Calculated properties

With rVV10, we obtain for TiSe3 (titanium triselenide) in Cmcm (on the lattice of TiS3) a mean nearest-neighbour distance of 2.522 Å and an avg. 1NN shell distance (Se site) of 2.594 Å.
With HSE06+D3, we obtain for Br8HfZr3 in R3m (on the lattice of HfZr3Cl8) a mean nearest-neighbour distance of 2.669 Å and a ⟨d⟩ from the Br site to its 3 NNs of 2.675 Å.